Computed values

Si (Fd$\bar{3}$m), sheared along [11$\bar{2}$] on the (111) plane with hydrostatic pressure held at 4 GPa, remaining stresses relaxed, stress and strain referenced to the hydrostatically compressed crystal by HSE06 on r2SCAN geometries (remark: on a coarse k-mesh that may miss the band edges) → E$_{g}$ at σ$_{max}$(r2SCAN) 0.00 eV